Relaxed structures from a DFT study of S on Zn's site at the perfect screw dislocation in ZnS (F-43m)

They can include metastable forms and reference structures, such as a clean host or a free molecule. Learned potentials proposed many of the starting structures, and made any amorphous part.

The defect in the dipole's cell (S289Zn287, charge +2, net moment 1 μB), relaxed in r2SCAN:
576
Lattice="20.1315 -18.6379 1.9058 19.5898 18.6379 -1.9058 0 0 15.2456" pbc="T T T"
S 11.771 8.877 -0.831
Zn 27.186 9.742 -0.756
S 16.173 5.776 -0.58
S 22.783 5.85 -0.571
S 24.983 8.964 -0.613
Zn 13.971 9.643 -0.585
Zn 18.367 6.576 -0.525
S 18.371 8.908 -0.488
Zn 20.564 9.707 -0.495
S 13.978 11.973 -0.457
Zn 22.747 12.834 -0.414
S 20.555 12.038 -0.35
Zn 16.166 12.775 -0.332
S 22.702 15.163 -0.182
S 16.143 15.101 -0.063
Zn 18.318 15.913 -0.074
S 1.892 -0.379 0.177
Zn 4.071 0.429 0.221
Zn 37.217 0.372 0.268
Zn 11.899 -2.745 0.383
S 35.024 -0.428 0.365
S 8.469 -0.349 0.409
S 4.041 2.753 0.447
Zn 30.616 0.353 0.633
Zn 6.23 3.535 0.62
Zn 32.751 3.47 0.628
S 6.23 5.862 0.671
S 30.542 2.678 0.797
S 32.719 5.798 0.776
Zn 8.439 6.589 0.9
Zn 28.303 6.61 0.991
Zn 9.785 -5.761 1.126
S 28.342 -0.3 1.147
S 10.661 2.674 1.067
Zn 26.095 3.509 1.123
S 28.289 8.942 1.12
Zn 10.682 9.562 1.093
Zn 29.673 -5.94 1.154
Zn 10.632 0.347 1.157
S 12.868 5.758 1.16
S 26.099 5.835 1.165
S 7.586 -6.561 1.312
Zn 12.871 3.424 1.275
Zn 15.066 6.54 1.317
Zn 21.669 6.615 1.341
S 15.073 8.872 1.327
Zn 23.869 9.736 1.312
S 9.794 -3.429 1.36
S 17.283 2.683 1.43
S 23.896 2.752 1.361
Zn 19.472 3.487 1.448
S 19.476 5.816 1.384
S 21.672 8.945 1.401
Zn 17.266 9.67 1.422
Zn 28.049 -2.497 1.492
S 15.113 -0.46 1.548
Zn 23.859 0.435 1.539
S 23.86 12.067 1.47
Zn 5.295 -2.664 1.642
Zn 17.294 0.354 1.615
S 17.262 12.001 1.565
Zn 19.45 12.805 1.576
S 21.696 -0.38 1.65
S 19.416 15.132 1.809
Zn 21.597 15.941 1.757
S 29.854 -3.726 1.877
Zn 31.95 -2.748 1.93
S 19.593 -3.516 2.007
S 26.092 -3.482 1.966
Zn 15.224 -2.765 2.046
Zn 21.756 -2.698 1.976
S 5.174 -0.358 2.109
S 38.329 -0.405 2.145
Zn 0.791 0.401 2.106
Zn 19.774 -15.145 2.325
S 17.496 -6.637 2.336
S 24.118 -6.572 2.338
Zn 19.682 -5.841 2.268
S 13.06 -3.559 2.294
Zn 7.343 0.449 2.319
Zn 33.906 0.352 2.313
S 17.58 -15.94 2.373
S 19.756 -12.816 2.43
Zn 21.951 -12.024 2.442
S 21.942 -9.691 2.421
Zn 17.519 -8.966 2.443
Zn 26.325 -5.818 2.429
Zn 15.336 -12.073 2.529
Zn 24.139 -8.908 2.492
Zn 13.09 -5.872 2.546
S 31.703 -0.465 2.483
S 33.854 2.681 2.507
S 7.341 2.765 2.537
S 15.323 -9.745 2.576
S 28.577 -9.714 2.701
Zn 29.434 3.488 2.743
Zn 31.615 6.592 2.709
S 9.552 5.798 2.838
Zn 10.899 -8.916 2.859
Zn 9.545 3.465 2.932
S 29.412 5.816 2.868
S 30.86 -6.77 3.024
S 10.891 -6.583 2.986
S 27.211 2.769 3.025
S 11.785 8.831 3.026
Zn 27.161 0.47 3.109
Zn 11.77 6.507 3.062
Zn 24.986 6.626 3.092
Zn 27.185 9.741 3.053
S 11.797 -0.521 3.207
S 13.973 2.643 3.213
S 16.171 5.776 3.237
S 22.786 5.85 3.236
S 24.985 8.957 3.192
Zn 13.975 9.626 3.236
Zn 6.469 -5.786 3.251
Zn 16.168 3.442 3.322
Zn 22.779 3.526 3.273
Zn 18.365 6.576 3.29
S 18.368 8.908 3.329
Zn 20.562 9.707 3.32
Zn 33.02 -5.909 3.37
Zn 8.582 -2.619 3.42
S 25.006 -0.342 3.44
Zn 13.972 0.304 3.412
S 20.59 2.725 3.359
S 13.986 11.953 3.369
Zn 22.744 12.835 3.401
S 6.416 -3.45 3.502
S 18.413 -0.414 3.549
Zn 20.589 0.401 3.54
S 20.551 12.038 3.469
Zn 16.166 12.768 3.487
S 22.701 15.164 3.638
S 33.075 -3.591 3.746
Zn 18.329 15.912 3.746
Zn 35.219 -2.75 3.787
Zn 25.009 -2.644 3.84
S 16.16 15.094 3.765
S 22.872 -3.485 3.9
Zn 18.494 -2.732 3.891
S 16.328 -3.546 3.971
S 1.899 -0.378 3.988
Zn 4.077 0.432 4.033
Zn 37.216 0.373 4.078
S 20.88 -15.912 4.219
S 20.802 -6.602 4.187
Zn 16.387 -5.868 4.236
Zn 22.992 -5.814 4.215
Zn 11.901 -2.745 4.196
S 8.468 -0.35 4.223
S 35.028 -0.437 4.172
Zn 16.467 -15.171 4.298
Zn 23.069 -15.114 4.263
Zn 18.643 -12.056 4.341
S 18.632 -9.724 4.347
Zn 20.826 -8.935 4.318
S 4.044 2.755 4.259
S 16.445 -12.842 4.42
S 23.058 -12.784 4.352
S 25.253 -9.671 4.417
S 14.201 -6.649 4.44
S 27.472 -6.581 4.4
Zn 6.232 3.538 4.432
Zn 32.746 3.467 4.442
Zn 25.255 -12.005 4.469
Zn 14.214 -8.975 4.495
Zn 30.593 0.351 4.47
S 6.233 5.866 4.483
Zn 27.463 -8.928 4.573
S 30.538 2.679 4.61
S 32.72 5.796 4.588
S 12.007 -9.715 4.734
Zn 8.443 6.595 4.712
Zn 28.304 6.619 4.801
Zn 29.707 -6.018 4.871
Zn 9.785 -5.761 4.937
S 29.894 -3.703 4.864
S 10.661 2.674 4.883
S 28.291 8.95 4.931
Zn 10.668 9.615 4.899
S 28.325 -0.284 4.987
Zn 10.632 0.347 4.971
Zn 26.084 3.544 4.957
S 12.869 5.755 4.998
S 26.095 5.864 4.985
S 7.586 -6.561 5.122
Zn 12.872 3.422 5.098
Zn 15.068 6.54 5.137
Zn 23.873 9.732 5.119
S 9.796 -3.43 5.172
S 17.287 2.683 5.243
S 23.895 2.759 5.175
S 19.48 5.816 5.196
Zn 21.675 6.612 5.153
S 15.071 8.872 5.156
S 21.676 8.942 5.211
Zn 17.264 9.67 5.241
Zn 23.88 0.442 5.344
Zn 19.478 3.486 5.261
S 23.862 12.065 5.279
Zn 28.104 -2.497 5.369
S 15.116 -0.458 5.363
Zn 17.298 0.355 5.433
S 17.253 12.001 5.392
Zn 19.442 12.805 5.394
Zn 5.293 -2.661 5.457
S 21.712 -0.377 5.455
S 19.405 15.132 5.64
Zn 21.587 15.941 5.577
Zn 31.906 -2.794 5.669
S 19.601 -3.513 5.811
S 26.136 -3.473 5.798
Zn 21.764 -2.695 5.778
Zn 15.228 -2.762 5.862
S 5.176 -0.354 5.923
Zn 0.797 0.403 5.915
S 38.336 -0.405 5.951
Zn 19.772 -15.144 6.137
S 17.5 -6.635 6.145
S 24.125 -6.567 6.149
Zn 19.685 -5.839 6.077
S 13.063 -3.556 6.107
Zn 33.888 0.332 6.116
Zn 7.344 0.455 6.131
S 17.578 -15.939 6.184
S 19.754 -12.814 6.241
S 21.943 -9.688 6.232
Zn 15.336 -12.074 6.342
Zn 21.95 -12.022 6.254
Zn 17.52 -8.965 6.255
Zn 24.14 -8.906 6.303
Zn 26.334 -5.825 6.251
S 31.69 -0.502 6.29
S 33.85 2.667 6.316
S 7.344 2.773 6.35
S 15.324 -9.745 6.387
Zn 13.092 -5.87 6.358
S 28.575 -9.707 6.517
Zn 31.616 6.596 6.519
Zn 29.427 3.496 6.55
Zn 10.902 -8.912 6.67
Zn 9.547 3.479 6.745
S 9.552 5.815 6.653
S 29.411 5.824 6.678
S 30.821 -6.703 6.817
S 10.893 -6.579 6.797
S 27.205 2.783 6.847
S 11.759 8.889 6.847
Zn 27.15 0.482 6.933
Zn 11.761 6.554 6.878
Zn 24.983 6.638 6.913
Zn 27.187 9.746 6.864
S 11.796 -0.519 7.019
S 13.976 2.644 7.03
S 24.985 8.967 7.006
Zn 6.47 -5.785 7.061
Zn 16.17 3.443 7.134
Zn 22.784 3.521 7.093
S 16.176 5.776 7.052
S 22.788 5.848 7.05
Zn 18.37 6.575 7.101
S 18.374 8.907 7.141
Zn 13.963 9.648 7.052
Zn 20.567 9.706 7.13
Zn 33.003 -5.898 7.167
Zn 8.582 -2.616 7.231
Zn 13.972 0.305 7.225
S 20.595 2.722 7.173
S 13.947 11.977 7.192
Zn 22.747 12.834 7.211
S 6.417 -3.448 7.314
S 25 -0.343 7.253
S 20.555 12.036 7.279
Zn 16.138 12.774 7.304
S 18.429 -0.414 7.361
Zn 20.611 0.396 7.356
S 22.702 15.163 7.45
S 33.021 -3.585 7.525
Zn 35.177 -2.76 7.584
S 16.096 15.1 7.59
Zn 18.281 15.908 7.565
S 22.862 -3.487 7.701
Zn 18.513 -2.732 7.706
Zn 25 -2.645 7.664
S 16.341 -3.543 7.782
S 1.897 -0.376 7.802
Zn 4.075 0.435 7.846
Zn 37.222 0.371 7.88
S 20.883 -15.909 8.029
S 20.8 -6.603 7.997
Zn 16.393 -5.865 8.048
Zn 22.989 -5.813 8.027
Zn 11.9 -2.742 8.007
S 35.037 -0.44 7.966
S 8.469 -0.346 8.034
Zn 16.461 -15.177 8.109
Zn 23.072 -15.11 8.074
Zn 20.825 -8.935 8.131
S 4.046 2.759 8.07
S 16.444 -12.847 8.232
S 23.061 -12.78 8.162
Zn 18.641 -12.057 8.153
S 18.632 -9.725 8.158
S 25.256 -9.663 8.228
S 27.468 -6.56 8.212
Zn 6.234 3.548 8.244
Zn 32.746 3.467 8.247
Zn 25.258 -11.997 8.279
Zn 14.216 -8.972 8.306
S 14.206 -6.646 8.251
Zn 30.566 0.35 8.265
S 6.237 5.877 8.294
Zn 27.463 -8.904 8.384
S 30.537 2.683 8.411
S 32.721 5.798 8.397
S 12.01 -9.711 8.545
S 29.836 -3.571 8.495
Zn 8.444 6.622 8.525
Zn 29.68 -5.848 8.65
Zn 28.304 6.625 8.611
Zn 9.787 -5.758 8.748
S 10.662 2.682 8.693
S 28.292 8.955 8.743
Zn 10.64 9.713 8.713
S 28.311 -0.293 8.798
Zn 10.633 0.354 8.782
Zn 26.086 3.55 8.777
S 12.868 5.774 8.802
S 26.095 5.87 8.803
S 7.588 -6.557 8.933
Zn 12.871 3.437 8.906
Zn 15.069 6.549 8.946
Zn 23.875 9.735 8.934
S 9.796 -3.426 8.983
S 23.903 2.75 8.995
S 19.483 5.815 9.006
Zn 21.675 6.614 8.963
S 15.072 8.881 8.961
S 21.679 8.943 9.022
Zn 17.266 9.673 9.049
S 17.288 2.682 9.053
Zn 19.477 3.486 9.069
S 23.865 12.067 9.091
S 15.117 -0.46 9.171
Zn 17.298 0.354 9.238
Zn 23.909 0.427 9.184
S 17.251 12.004 9.194
Zn 19.441 12.804 9.2
Zn 5.293 -2.66 9.269
Zn 28.073 -2.529 9.309
S 21.732 -0.379 9.275
Zn 31.788 -2.776 9.439
S 19.395 15.132 9.441
Zn 21.58 15.939 9.383
S 19.622 -3.509 9.627
S 26.067 -3.475 9.609
Zn 21.799 -2.699 9.61
Zn 15.228 -2.764 9.668
S 5.176 -0.353 9.734
Zn 0.788 0.399 9.728
S 38.323 -0.407 9.765
Zn 19.774 -15.144 9.946
Zn 19.692 -5.834 9.891
S 13.063 -3.555 9.916
Zn 33.927 0.357 9.899
Zn 7.344 0.459 9.943
S 17.582 -15.94 9.991
S 21.941 -9.69 10.044
S 17.505 -6.632 9.957
S 24.107 -6.571 9.963
Zn 26.304 -5.8 10.046
S 19.756 -12.814 10.052
Zn 21.951 -12.022 10.066
Zn 17.524 -8.962 10.067
Zn 24.136 -8.905 10.116
S 31.739 -0.454 10.058
S 33.865 2.687 10.121
Zn 15.337 -12.072 10.152
S 15.327 -9.742 10.198
Zn 13.094 -5.868 10.168
S 7.346 2.777 10.16
S 28.57 -9.675 10.333
Zn 29.444 3.509 10.348
Zn 31.62 6.602 10.327
Zn 10.903 -8.909 10.48
S 9.554 5.826 10.46
S 29.415 5.833 10.487
S 10.894 -6.576 10.608
S 30.752 -6.574 10.645
Zn 9.548 3.488 10.554
S 11.757 8.92 10.632
Zn 27.166 0.504 10.693
S 27.223 2.794 10.669
Zn 11.759 6.578 10.676
Zn 24.983 6.638 10.73
Zn 27.188 9.745 10.678
S 11.797 -0.519 10.828
S 13.978 2.643 10.833
S 24.985 8.966 10.821
Zn 6.473 -5.784 10.873
Zn 16.171 3.443 10.942
Zn 22.776 3.527 10.895
S 16.178 5.776 10.858
S 22.786 5.852 10.862
Zn 18.371 6.575 10.91
S 18.376 8.907 10.948
Zn 13.965 9.663 10.854
Zn 20.568 9.706 10.939
Zn 32.963 -5.863 10.992
Zn 8.584 -2.615 11.041
Zn 13.973 0.305 11.032
S 20.59 2.722 10.981
S 13.949 11.997 10.985
Zn 22.748 12.834 11.02
S 6.419 -3.448 11.124
S 25.051 -0.365 11.086
S 20.557 12.036 11.085
Zn 16.146 12.781 11.106
S 18.419 -0.415 11.166
Zn 20.597 0.396 11.154
S 22.701 15.163 11.254
S 32.879 -3.54 11.351
Zn 35.086 -2.75 11.404
S 16.084 15.109 11.374
Zn 18.276 15.91 11.363
S 22.909 -3.47 11.532
Zn 18.504 -2.733 11.506
S 16.335 -3.544 11.589
Zn 25.114 -2.699 11.611
S 1.893 -0.378 11.613
Zn 4.072 0.434 11.657
Zn 37.21 0.367 11.696
S 20.882 -15.911 11.84
S 20.806 -6.597 11.811
Zn 11.901 -2.742 11.818
S 29.008 -2.217 11.763
S 35.015 -0.429 11.785
S 8.469 -0.346 11.843
Zn 16.475 -15.166 11.916
Zn 23.071 -15.11 11.885
Zn 20.831 -8.929 11.944
Zn 16.393 -5.866 11.857
Zn 22.995 -5.794 11.85
S 4.045 2.758 11.881
S 16.451 -12.837 12.042
S 23.064 -12.779 11.974
Zn 18.648 -12.052 11.964
S 18.637 -9.72 11.97
S 25.257 -9.657 12.04
S 27.43 -6.524 12.03
Zn 30.744 0.438 12.023
Zn 25.26 -11.992 12.092
Zn 14.217 -8.97 12.116
S 14.205 -6.645 12.061
Zn 6.234 3.548 12.055
Zn 32.782 3.497 12.057
S 6.239 5.878 12.105
Zn 27.455 -8.873 12.201
S 30.567 2.733 12.22
S 32.73 5.818 12.209
Zn 8.446 6.623 12.335
S 12.01 -9.707 12.355
Zn 28.304 6.617 12.425
Zn 29.603 -5.819 12.51
S 28.475 -0.321 12.542
S 10.662 2.68 12.5
Zn 10.648 9.709 12.513
Zn 9.787 -5.758 12.56
Zn 10.633 0.353 12.591
Zn 26.073 3.543 12.586
S 12.871 5.768 12.591
S 26.095 5.86 12.618
S 28.291 8.947 12.556
S 7.589 -6.558 12.746
Zn 12.872 3.433 12.708
Zn 15.069 6.549 12.749
Zn 23.872 9.735 12.747
S 9.796 -3.427 12.794
S 23.888 2.759 12.799
S 19.48 5.815 12.818
Zn 21.672 6.614 12.776
S 15.074 8.882 12.758
S 21.676 8.944 12.834
Zn 23.877 0.44 12.944
S 17.286 2.681 12.864
Zn 19.476 3.485 12.881
Zn 17.268 9.674 12.854
S 23.863 12.067 12.902
S 15.116 -0.461 12.981
Zn 17.297 0.352 13.049
S 17.258 12.005 12.993
Zn 19.448 12.805 13.006
Zn 5.294 -2.662 13.077
S 21.707 -0.38 13.072
S 19.402 15.133 13.235
Zn 21.586 15.939 13.188
S 29.63 -3.489 13.274
Zn 31.868 -2.764 13.343
S 19.597 -3.514 13.432
Zn 21.765 -2.705 13.388
S 26.26 -3.395 13.485
Zn 15.228 -2.765 13.48
S 5.174 -0.356 13.544
Zn 0.785 0.398 13.539
S 38.319 -0.407 13.577
Zn 19.686 -5.838 13.699
S 13.062 -3.557 13.727
Zn 33.922 0.357 13.739
S 17.579 -15.942 13.804
Zn 19.773 -15.146 13.758
S 17.5 -6.633 13.768
S 24.117 -6.567 13.777
Zn 7.343 0.453 13.752
S 19.757 -12.815 13.863
Zn 21.952 -12.022 13.876
S 21.945 -9.689 13.856
Zn 17.524 -8.961 13.877
Zn 24.142 -8.897 13.929
Zn 26.28 -5.665 13.856
S 31.721 -0.454 13.9
S 33.862 2.686 13.939
Zn 15.347 -12.062 13.964
S 15.328 -9.736 14.01
Zn 13.092 -5.871 13.979
S 7.343 2.771 13.97
S 28.576 -9.672 14.136
Zn 31.612 6.591 14.143
Zn 29.438 3.479 14.175
Zn 10.901 -8.912 14.292
S 9.553 5.812 14.266
S 29.406 5.806 14.301
S 10.892 -6.58 14.42
S 30.775 -6.563 14.449
S 27.225 2.685 14.424
Zn 9.546 3.476 14.363
Zn 11.765 6.543 14.474
Zn 24.979 6.637 14.54
S 11.796 -0.521 14.638
Zn 27.059 0.383 14.617
S 13.975 2.642 14.641
Zn 6.472 -5.786 14.684
Zn 22.772 3.524 14.711
Zn 32.998 -5.87 14.81
Zn 13.972 0.303 14.842
S 20.587 2.721 14.795
Zn 16.168 3.443 14.752
S 6.418 -3.449 14.934
Zn 8.583 -2.618 14.852
S 24.929 -0.381 14.877
S 18.417 -0.416 14.98
Zn 20.597 0.395 14.964
S 32.971 -3.552 15.203
Zn 24.968 -2.729 15.198
Zn 35.156 -2.743 15.226
S 22.819 -3.502 15.337
Zn 18.502 -2.734 15.321
S 16.333 -3.546 15.403
S 20.79 -6.611 15.624
Zn 22.979 -5.822 15.645
S 20.88 -15.913 15.652
Zn 16.474 -15.169 15.731
Zn 23.069 -15.113 15.696
Zn 16.389 -5.868 15.67
S 23.062 -12.782 15.785
Zn 18.646 -12.057 15.775
S 18.631 -9.727 15.781
Zn 20.825 -8.94 15.753
S 27.473 -6.546 15.829
S 16.448 -12.841 15.854
Zn 25.259 -11.997 15.903
S 25.26 -9.663 15.852
Zn 14.213 -8.975 15.929
S 14.202 -6.649 15.874
Zn 27.462 -8.889 16.011
S 12.005 -9.717 16.168
